Computed values

At the r2SCAN+rVV10 level, a single Rh adatom at a B step (with a triangular microfacet) of Hf(0001) (remark: this method missed its lab check on metal adatoms; the slab's magnetism may be an artefact) shows an E$_{ads}$(step foot) relative to the gas-phase atom (negative = exothermic) of -7.346 eV.
At the RPBE level, a single adatom of Ir at a step of type A (square microfacet) on Ti(0001) (remark: the same calculation in r2SCAN+rVV10 missed its lab check on metal adatoms; the adatom is metastable, as it's lower once it enters or rearranges the surface) shows an E$_{ads}$(step foot) relative to the gas-phase atom (negative = exothermic) of -8.234 eV.
At the RPBE level, a single Nb adatom at a close-packed step of Ag(100) (remark: the same calculation in r2SCAN+rVV10 missed its lab check on metal adatoms; the adatom is metastable, as it's lower once it enters or rearranges the surface) shows an E$_{ads}$(step foot) relative to the gas-phase atom (negative = exothermic) of -2.868 eV.
According to r2SCAN+rVV10, an adsorbed Zr monomer at a type-B step (triangular microfacet) on Pt(111) (remark: this method missed its lab check on metal adatoms; the adatom is metastable, as it's lower once it enters or rearranges the surface; the slab's magnetism may be an artefact) has an E$_{ads}$(step foot) relative to the gas-phase atom (negative = exothermic) of -9.096 eV.
At the RPBE level, an adsorbed Hf monomer at a type-B step (triangular microfacet) on Cu(111) (remark: the same calculation in r2SCAN+rVV10 missed its lab check on metal adatoms; the adatom is metastable, as it's lower once it enters or rearranges the surface) shows an E$_{ads}$(step foot) relative to the gas-phase atom (negative = exothermic) of -4.760 eV.
According to RPBE, an adsorbed Nb monomer at a type-B step (triangular microfacet) on Ru(0001) (remark: the same calculation in r2SCAN+rVV10 missed its lab check on metal adatoms) has an E$_{ads}$(step foot) relative to the gas-phase atom (negative = exothermic) of -6.748 eV.
At the r2SCAN+rVV10 level, an adsorbed Mo monomer at a type-B step (triangular microfacet) on Co(0001) (remark: this method missed its lab check on metal adatoms) shows an E$_{ads}$(step foot) relative to the gas-phase atom (negative = exothermic) of -4.108 eV.
At the r2SCAN+rVV10 level, an adsorbed Ag monomer at a type-B step (triangular microfacet) on Os(0001) (remark: this method missed its lab check on metal adatoms) shows an E$_{ads}$(step foot) relative to the gas-phase atom (negative = exothermic) of -3.449 eV.
According to r2SCAN+rVV10, a single adatom of Zn at a step of type A (square microfacet) on Pd(111) (remark: this method missed its lab check on metal adatoms; the slab's magnetism may be an artefact) has an E$_{ads}$(step foot) relative to the gas-phase atom (negative = exothermic) of -3.053 eV.
At the RPBE level, a stepped W(110) surface with a single In adatom at a close-packed step (remark: the same calculation in r2SCAN+rVV10 missed its lab check on metal adatoms) shows an E$_{ads}$(step foot) relative to the gas-phase atom (negative = exothermic) of -3.090 eV.
According to RPBE, a single Co adatom at a B step (with a triangular microfacet) of Ni(111) (remark: the same calculation in r2SCAN+rVV10 missed its lab check on metal adatoms; the adatom is metastable, as it's lower once it enters or rearranges the surface) has an E$_{ads}$(step foot) relative to the gas-phase atom (negative = exothermic) of -3.761 eV.
At the PBEsol level, a single Sb adatom at an A step (with a square microfacet) of Re(0001) (remark: not checked against measurements) shows an E$_{ads}$(step foot) relative to the gas-phase atom (negative = exothermic) of -5.754 eV.
At the RPBE level, an adsorbed W monomer at a type-B step (triangular microfacet) on Mg(0001) (remark: the same calculation in r2SCAN+rVV10 missed its lab check on metal adatoms; the adatom is metastable, as it's lower once it enters or rearranges the surface; functionals disagree on its spin) shows an E$_{ads}$(step foot) relative to the gas-phase atom (negative = exothermic) of -3.101 eV.
At the r2SCAN+rVV10 level, a stepped V(110) surface with a single Ir adatom at a close-packed step (remark: this method missed its lab check on metal adatoms) shows an E$_{ads}$(step foot) relative to the gas-phase atom (negative = exothermic) of -8.533 eV.
At the RPBE level, a single Al adatom at an A step (with a square microfacet) of Zr(0001) (remark: the same calculation in r2SCAN+rVV10 missed its lab check on metal adatoms; the slab's magnetism may be an artefact) shows an E$_{ads}$(step foot) relative to the gas-phase atom (negative = exothermic) of -3.820 eV.
According to PBEsol, a single Mo adatom at an A step (with a square microfacet) of Au(111) (remark: the same calculation in r2SCAN+rVV10 missed its lab check on metal adatoms; the adatom is metastable, as it's lower once it enters or rearranges the surface) has an E$_{ads}$(step foot) relative to the gas-phase atom (negative = exothermic) of -4.038 eV.